(100)-oriented Si slab with a 2×1 reconstruction and every dimer atom singly terminated by Br, one impact of a neutral 25 eV Xe atom, θi = 0°, b = 0.93 Å from Br at +2.1 Å and 0.70 Å from Si at 0 Å relative to the top, T_slab = 0 K, depth positive below the host's top atom and negative above | r²SCAN molecular dynamics (remark: one trajectory, not a mean) | slab KE at t = 409.3 fs: 5.89 eV | slab KE at t = 535.3 fs: 6.60 eV